DFT results

| compound | space group | system | functional | result |
|---|---|---|---|---|
| MgMnSe2 | P-4m2 | -1% biaxial strain in the (001) plane | DFT (LDA) | reciprocal of the direction-averaged inverse hole effective mass 0.328 m_0; maximum local spin moment 4.135 μ_B; E_MAE (easy axis > 0) 0.028 meV atom⁻¹; K_u 0.179 MJ/m³; orbital magnetic moment of the most magnetic element 0.017 μ_B |
| Rb3NbSe3Te | R3m, no. 160 | - | hybrid DFT (HSE06) | theoretical E_g 2.62 eV |